rhombohedral Al₂AsSb in #160 was studied in DFT-PBEsol, where its hole conductivity effective mass (directional harmonic mean) equals 0.191 m₀, its modulus of rigidity (Hill average) equals 32.90 GPa, its modulus of elasticity (Hill average) equals 83.62 GPa, its elastic stiffness constant C11 equals 109.6 GPa and its elastic stiffness constant C12 equals 37.91 GPa.

Within DFT (r2SCAN), HfZnAl2 in I4/mmm is found to have a calculated density of 7.231 g/cc, a ⟨d_NN⟩ of 2.772 Å, a lattice parameter a of 3.920 Å, a lattice constant c of 8.901 Å and an average Hf-site bond length (12 nearest neighbors) of 2.901 Å.

Within PET-OMat-S (machine-learned potential), tetragonal GaHg₂AgSe₄ in #121 is found to have a frequency of the lowest Γ-point optical mode (negative values denote imaginary frequencies) of 24.14 cm-1, a lattice thermal conductivity (κ_xx + κ_yy + κ_zz)/3 at 300 K of 0.688 W/(m·K), a κ_ph(300 K) perpendicular to the c axis of 0.720 W/(m·K), a lattice thermal conductivity κ_L along c at 300 K of 0.624 W/(m·K) and an average κ_L at 300 K (isotopically pure) of 0.690 W/(m·K).

tetragonal AlTi₂HfB in #123 was studied in MS-B86bl, where its formation energy equals -0.4 eV per atom.

Within DFT (r2SCAN), Ba3Lu4O9 in R3 (remark: without LO-TO splitting) is found to have a top zone-centre optical mode of 685 cm-1.

tetragonal AuTiZr₂ in #123 (on the lattice of Zr2TiCu) was studied in SOGGA, where its electronic DOS in a window of about ±0.2 eV centered on the Fermi energy equals 0.780 states/eV per atom.

Within hybrid DFT (HSE06), rhombohedral SrSbO₃ in #148 is found to have a cell volume per atom of 14 Å^3/atom.

trigonal AlGa₂NP₂ in #156 (+3% biaxial strain in the (0001) plane) was studied in WC, where its theoretical energy band gap equals 0.0 eV.

VAu in P21/m was studied in DFT (r2SCAN), where its formation energy equals 0.0 eV per atom.

Within Stillinger-Weber (force field), Cd3Zn4Se7 in R3m (-2% biaxial strain in the (0001) plane) is found to have a frequency of the lowest Γ-point optical mode (negative values denote imaginary frequencies) of 28.02 cm-1.

Within rev-vdW-DF2, tetragonal Mn₄FeGe₃ in #123 is found to have an electronic DOS in a window of about ±0.2 eV centered on the Fermi energy of 0.939 states/eV per atom, a spin polarisation near the Fermi level of -21.65 % and a largest local magnetic moment (spin contribution) of 1.828 Bohr magnetons.

pyrite-type MgSe2 in Pa-3 was studied in r²SCAN+rVV10, where its cell volume per atom equals 22 Å^3/atom.

hexagonal CdBaPH in #186 was studied in mBJ, where its CBM effective mass equals 0.43 m₀.

Hf2SnN in R3m was studied in OFR2, where its formation energy equals -1.2 eV per atom.

Within PET-OMat-S (machine-learned potential), cubic perovskite strontium ferrate(IV) in #221 is found to have a frequency of the lowest Γ-point optical mode (negative values denote imaginary frequencies) of 147.9 cm-1.

Within OFR2, orthorhombic NbAlPb₂O₆ in #25 is found to have a theoretical energy band gap of 1.9 eV.